First-principles data

pristine Al(110) after an uptake of 4.4 Br atoms nm⁻², recoil ejection of AlBr from the surface, recoil: 3.15 eV to whole AlBr, direction: outward normal, Al-Al bonds to surface: 7, depth of group's Al below highest atom: 2.31 Å, cell: 0.90 nm², temperature: 0 K, one trajectory / r2SCAN molecular dynamics / upward displacement of the AlBr after 280.33 fs 3.51 Å / upward displacement of the AlBr after 381.62 fs 4.02 Å